DFT-r2SCAN predicts that Cu3La7O16SrZn (No. 1) has a shear modulus of 66.5 GPa, a Young's modulus of 171 GPa, a Poisson ratio of 0.29, a density of 6.89 g/cm³, a hydrostatic bulk modulus of 130 GPa and a universal anisotropy index of 0.30.

r2SCAN+rVV10 shifted to the HSE06 gap predicts that Zn(BF4)2 (C2/c) has an onset of direct absorption at 1 per μm of 9.38 eV, a calculated onset above band gap of 0.50 eV, an onset of direct absorption at 10 per μm of 10.11 eV, a direct absorption at 589 nm of 0.00 per μm and an efficiency of an ideal solar cell 0.5 μm thick by direct absorption of 0.0 %.

r2SCAN+rVV10 gives Se4SiSn2 (No. 14) a volume of 28 Å³/atom.

r2SCAN+rVV10 predicts that B2F8Ge (No. 5) has a bulk modulus of 27 GPa.

DFT-r2SCAN predicts that Cd3Sc2Ge3O12 (Ia-3d) has a quadrupole coupling size (O) of 5.22 MHz and a highest NQR line (O) of 1.56 MHz.

DFT-HSE06 gives DyK2S4Tm (No. 10) (remark: 4f levels left out) a calculated band gap of 3.2 eV.

DFT-r2SCAN predicts that Pd8PtSb2 (No. 71) has a calculated band gap of 0.0 eV.

r2SCAN+rVV10 predicts that I5SiY4 (No. 12) has a states at the Fermi level per eV per atom of its element (Y 4d) of 0.74, a states at the Fermi level per eV per atom of its element (Si 3p) of 0.043 and a states at the Fermi level per eV per atom of its element (I 5p) of 0.040.

DFT-r2SCAN gives C4Ca3Rh (No. 12) a plasma frequency of 2.47 eV, a rms Fermi velocity of 4.40 ×10⁵ m/s, a resistivity times mean free path of 37.0 ×10⁻¹⁶ Ω m², a lowest plasma frequency of 2.13 eV, a highest plasma frequency of 2.68 eV and a resistivity times mean free path along best axis of 32.0 ×10⁻¹⁶ Ω m².

r2SCAN+rVV10 shifted to the HSE06 gap gives AsS3Sr (No. 1) a refractive index at 589 nm (at 22° from a) of 2.28, a refractive index at 589 nm (at 41° from b) of 2.46 and a refractive index at 589 nm (nearly perpendicular to the ab plane) of 2.52.

DFT-r2SCAN gives Mg2Pt5Zr (No. 139) (remark: metallic, and in good metals electrons carry most of the heat) a bulk over shear modulus of 2.14, a longitudinal sound speed of 4.46 km/s, a transverse sound speed of 2.40 km/s, a mean sound speed of 2.68 km/s, a Debye temperature of 317 K and a minimum lattice thermal conductivity of 0.82 W/(m K).

DFT-r2SCAN gives CrN2Ra (No. 64) a mean Bader charge (Ra) of 1.47 e, a mean Bader charge (Cr) of 1.53 e and a mean Bader charge (N) of -1.50 e.

DFT-HSE06 predicts that NOZr4 (No. 109) has a calculated band gap of 0.0 eV.

DFT-r2SCAN gives BaRh2Sn2 (I4/mmm) an electrons per atom (filled shells, Sn 5p) of 2.9 and a band centre from the Fermi level (filled shells, Sn 5p) of -2.93 eV.

DFT-r2SCAN predicts that LaO6PuRb2 (No. 225) has an electron effective mass of 18.00 m_e.

DFT-r2SCAN gives Al4CoY (No. 63) an interband ε2 (0.5 eV) of 45, an interband ε2 (0.75 eV) of 45, an interband ε2 (1 eV) of 38, an interband ε2 (1.25 eV) of 31, an interband ε2 (1.5 eV) of 25 and an interband ε2 (2 eV) of 20.